When Ge1 Mn1 O4 (Cmmm, #65) (temperature: 300, grain: 20) is calculated with DFT-r2SCAN (remark: without scattering by spins), the r2SCAN-BTE phonon thermal conductivity at 300 K, maximised over all directions is 65.57 W m⁻¹ K⁻¹, the direction-averaged phonon thermal conductivity of the isotopically pure crystal at 300 K from the Boltzmann transport equation with r2SCAN is 46.93 W m⁻¹ K⁻¹, the κ_ph,a (300 K, r2SCAN BTE) is 39.46 W m⁻¹ K⁻¹, the phonon thermal conductivity along b at 300 K from r²SCAN Boltzmann transport calculations is 31.13 W m⁻¹ K⁻¹ and the c-axis phonon thermal conductivity κ_ph at T = 300 K (Boltzmann transport equation, r²SCAN meta-GGA) is 65.57 W m⁻¹ K⁻¹.